beta-Ga2O3 (space group C2/m), C on O's site, charge -1, at a 3-fold site of O, Cs symmetry, local vibrational mode: the highest of 2 | r²SCAN | fraction of the mode's kinetic energy localized on the defect's C atom 0.90 | kinetic energy distribution (KED) fraction for one gallium atom 1.90 Å from the defect's carbon 0.04
stack of MoSe2, WSe2 and WSe2 (bottom to top) in AbA BaB CbC stacking, stacking listed bottom to top, anions in uppercase, layers strained to a common in-plane lattice constant | HSE06-D3(BJ) on r²SCAN+rVV10 geometries (remark: not checked against measurements) | dipole potential step (upper vacuum relative to lower vacuum) 72.6 mV | OOP 2D polarization (positive when pointing up) 0.643 pC/m